First-principles data

Ti2WRh (P4/mmm)
functional: GGA-PBEsol
bulk elastic modulus: 210 GPa

ordered Ba0.5Ca0.5As (P-6m2, no. 187), uniaxial ε_[1-100] = +2%, ε⊥ = 0
functional: GGA-PBEsol
strain energy: 2.673 meV per atom
longitudinal stress in uniaxial tension (+) or compression (−): 1.454 GPa

ordered CaSn0.5Ge0.5Se2 (P2/m, no. 10), (001) plane strained biaxially by -0.75%
functional: DD-PBE0
calculated minimum direct band gap: 1.482 eV

Ca8AgPd3 (P422)
functional: GGA-PBEsol
lowest q = 0 optical phonon frequency ν_opt (minus sign if imaginary): 14.84 cm^-1

InAlO3 (R3m)
functional: PBEsol+D3(BJ)
remark: doubtful
harmonic mean of the directional hole effective masses: 1.482 m_e

Mo3Ni (Cmmm, no. 65)
functional: r²SCAN
electron-phonon interaction constant lambda: 0.666
mean free path le of conduction electrons at 300 K: 5.322 nm

SbGaS3 (R3c)
functional: LDA
E_f: -0.5 eV/atom

In3Al2P2Sb3 (R3m)
functional: MACE-MPA-0+D3(BJ) (machine-learned potential)
volume: 28 Å^3/atom

Au2InNi (P4/mmm, no. 123)
functional: MS0
E_f: -0.1 eV/atom

Ga2Al4P3N3 (P3m1)
functional: GGA-PBEsol
lowest q = 0 optical phonon frequency ν_opt (minus sign if imaginary): 52.66 cm^-1

ordered ZrIn0.5Al0.5 (P4/mmm, no. 123), (100) plane strained biaxially by -0.5%
functional: HSE
volume: 20 Å^3/atom

CSi3 (Pmn21, no. 31), -1.5% biaxial strain in (100), no Poisson relaxation
functional: GGA-PBEsol
remark: doubtful
electron-phonon interaction constant lambda: 0.328
mean free path le of conduction electrons at 300 K: 11.03 nm